Simulation summary

Q: What does DFT-r2SCAN give for the (110) face of O<sub>12</sub>Ru<sub>2</sub>ScSr<sub>6</sub> [C2/m, no. 12] (Sr-terminated, with O and ScO beneath and, on the other side, O-terminated, with Sr beneath)?
A: The surface energy γ̄ (mean of top and bottom surfaces) is 1.16 J m⁻² and the azimuthally averaged mean surface stress (tensile > 0) is 1.0 N/m.